At the r2SCAN+rVV10 level, a free-standing (110) film of 8 cation layers cut from monoclinic (P21/c) ZrO2 (at -1.5% biaxial strain, bare) (remark: not checked against measurements) shows a spacing between cation layers 1 and 2 (counted from the surface, mean of both faces) of 1.317 Å, a spacing between cation layers 2 and 3 (counted from the surface, mean of both faces) of 2.272 Å, a spacing between cation layers 3 and 4 (counted from the surface, mean of both faces) of 1.480 Å and a spacing between cation layers 4 and 5 (counted from the surface, mean of both faces) of 2.180 Å. At the r2SCAN+rVV10 level, a free-standing (001) film of 8 cation layers cut from polar orthorhombic (Pca21) Hf0.5Zr0.5O2 (polar axis c, Hf and Zr in alternate planes, with 2 × (O replaced by 2 F) on each face per 26 Å² cell, faces named by its polarization as cut) (remark: not checked against measurements; the film left that phase as it relaxed, and what it became depends on the search) shows a spacing between cation layers 1 and 2 (counted from the polarization's positive face) of 2.820 Å, a spacing between cation layers 2 and 3 (counted from the polarization's positive face) of 2.324 Å, a spacing between cation layers 3 and 4 (counted from the polarization's positive face) of 2.830 Å, a spacing between cation layers 4 and 5 (counted from the polarization's positive face) of 2.316 Å, a spacing between cation layers 5 and 6 (counted from the polarization's positive face) of 2.830 Å and a spacing between cation layers 6 and 7 (counted from the polarization's positive face) of 2.324 Å. At the r2SCAN+rVV10 level, a slab model of the orthorhombic Pca21 HfO2 (100) surface (free-standing, 8 cation layers) (polar axis ∥ c, double-sided H2O adsorption at 2 per 25 Å² per face) (remark: not checked against measurements) shows a spacing between cation layers 1 and 2 (counted from the surface, mean of both faces) of 2.635 Å, a spacing between cation layers 2 and 3 (counted from the surface, mean of both faces) of 2.617 Å, a spacing between cation layers 3 and 4 (counted from the surface, mean of both faces) of 2.615 Å and a spacing between cation layers 4 and 5 (counted from the surface, mean of both faces) of 2.614 Å.